formula & system & functional & result \\
\hline
third transition state in the aqueous cleavage of the Si-O bond of SiF3-OSi(OH)3 (a cluster model of SiO2) by water (helped by ethylenediamine) & 3 further explicit waters, etchant at 1 mol/L, associative path; at this point: Si-O forms and H transfer & ωB97M-V/SMD//B3LYP-D4 & Wiberg bond index (WBI) for the Si-O bond to the departing group 0.60; charge of the central Si in Knizia's intrinsic atomic orbital scheme 1.98 e; leaving O atom charge (IAO) -1.02 e; Wiberg bond index of the forming Si–O bond 0.07 \\
the first transition state in the aqueous cleavage of the Si-O bond of Si(OH)3-OSi(OH)3 (a cluster model of SiO2) by water & 1 further explicit water, in pure water, associative path; at this point: Si-O forms & ωB97M-V/SMD//B3LYP-D4 & Wiberg bond index (WBI) for the Si-O bond to the departing group 0.68; charge of the central Si in Knizia's intrinsic atomic orbital scheme 1.91 e; leaving O atom charge (IAO) -1.02 e; Wiberg bond index of the forming Si–O bond 0.20 \\
the first transition state in the aqueous cleavage of the Si-O bond of Si(OSiH3)2Cl-OSiH3 (a cluster model of SiO2) by HF2⁻ & 3 further explicit waters, etchant at 1 mol/L, associative path; at this point: Si-F forms & ωB97M-V/SMD//B3LYP-D4 & Wiberg bond index (WBI) for the Si-O bond to the departing group 0.73; charge of the central Si in Knizia's intrinsic atomic orbital scheme 1.77 e; leaving O atom charge (IAO) -1.01 e; Wiberg bond index of the forming Si–F bond 0.14 \\
first intermediate in the aqueous cleavage of the Si-O bond of Si(OH)3-OGa(OH)2(H2O) (a cluster model of a silicate of Ga) by HF with H3O⁺ & 3 further explicit waters, etchant at 1 mol/L, its parts already together, associative path; at this point: adduct & ωB97M-V/SMD//B3LYP-D4 & Wiberg bond index (WBI) for the Si-O bond to the departing group 0.72; charge of the central Si in Knizia's intrinsic atomic orbital scheme 1.89 e; leaving O atom charge (IAO) -1.01 e; Wiberg bond order of the new Si–F bond 0.44 \\
second transition state in the aqueous cleavage of the Si-O bond of Si(CH3)2F-OSiH3 (a cluster model of a low-k organosilicate) by F⁻ & 3 further explicit waters, etchant at 1 mol/L, associative path; at this point: Si-O breaks & ωB97M-V/SMD//B3LYP-D4 & Wiberg bond index (WBI) for the Si-O bond to the departing group 0.10; charge of the central Si in Knizia's intrinsic atomic orbital scheme 1.81 e; leaving O atom charge (IAO) -1.04 e \\
first transition state in the aqueous cleavage of the Si-O bond of Si(OH)F2-OH by OH⁻ & 3 further explicit waters, etchant at 1 mol/L, associative path; at this point: Si-O forms and H transfer & ωB97M-V/SMD//B3LYP-D4 & Wiberg bond index (WBI) for the Si-O bond to the departing group 0.79; charge of the central Si in Knizia's intrinsic atomic orbital scheme 1.99 e; leaving O atom charge (IAO) -0.94 e; Wiberg bond index of the forming Si–O bond 0.22 \\
second transition state in the aqueous cleavage of the Si-O bond of Si(OPO(OH)2)(OSiH3)2-OSiH3 (a cluster model of SiO2) by H3PO4 & 3 further explicit waters, etchant at 1 mol/L, associative path; at this point: H transfer & ωB97M-V/SMD//B3LYP-D4 & Wiberg bond index (WBI) for the Si-O bond to the departing group 0.69; charge of the central Si in Knizia's intrinsic atomic orbital scheme 1.88 e; leaving O atom charge (IAO) -1.00 e \\
first transition state in the aqueous cleavage of the Si-O bond of SiF3-OB(OH)2 (a cluster model of borosilicate glass) by HF with H3O⁺ & 3 further explicit waters, etchant at 1 mol/L, its parts already together, associative path; at this point: Si-F forms and H transfer & ωB97M-V/SMD//B3LYP-D4 & Wiberg bond index (WBI) for the Si-O bond to the departing group 0.72; charge of the central Si in Knizia's intrinsic atomic orbital scheme 2.11 e; leaving O atom charge (IAO) -0.86 e; Wiberg bond index of the forming Si–F bond 0.16 \\
second intermediate in the aqueous cleavage of the Si-O bond of SiF3-OSi(NH2)3 (a cluster model of silicon oxynitride) by HF & 3 further explicit waters, etchant at 1 mol/L, associative path; at this point: adduct & ωB97M-V/SMD//B3LYP-D4 & Wiberg bond index (WBI) for the Si-O bond to the departing group 0.65; charge of the central Si in Knizia's intrinsic atomic orbital scheme 2.01 e; leaving O atom charge (IAO) -1.01 e \\
the second intermediate in the aqueous cleavage of the Si-O bond of Si(OH)F2-OH by HF & 3 further explicit waters, etchant at 1 mol/L, associative path; at this point: adduct & ωB97M-V/SMD//B3LYP-D4 & Wiberg bond index (WBI) for the Si-O bond to the departing group 0.56; charge of the central Si in Knizia's intrinsic atomic orbital scheme 2.03 e; leaving O atom charge (IAO) -0.73 e \\
the second transition state in the aqueous cleavage of the Si-O bond of Si(OH)2F-OSi(OH)3 (a cluster model of SiO2) by HF with H3PO4 & 3 further explicit waters, etchant at 1 mol/L, its parts already together, associative path; at this point: H transfer & ωB97M-V/SMD//B3LYP-D4 & Wiberg bond index (WBI) for the Si-O bond to the departing group 0.40; charge of the central Si in Knizia's intrinsic atomic orbital scheme 1.98 e; leaving O atom charge (IAO) -0.91 e \\
intermediate in the aqueous cleavage of the Si-O bond of C8H24O4Si4 (SMILES C[Si]1(C)O[Si](C)(C)O[Si:1](C)(C)[O:2][Si](C)(C)O1, between its mapped atoms) by OH⁻ & 3 further explicit waters, etchant at 1 mol/L, associative path; at this point: adduct & ωB97M-V/SMD//B3LYP-D4 & Wiberg bond index (WBI) for the Si-O bond to the departing group 0.45; charge of the central Si in Knizia's intrinsic atomic orbital scheme 1.63 e; leaving O atom charge (IAO) -1.00 e \\